Calculations on Ni(CH3N(CH3)CH2C(CH3)O)(dmap) adsorbed on Al/Ni-terminated NiAl(110) (dmap: 1-dimethylamino-2-propoxide) with rev-vdW-DF2 yield a largest Ni-O bond length inside the adsorbate of 1.95 angstrom, a largest C-O bond length inside the adsorbate of 1.49 angstrom, an intramolecular Ni–N bond length of the adsorbed species of 2.11 angstrom and a largest C-N bond length inside the adsorbate of 1.49 angstrom.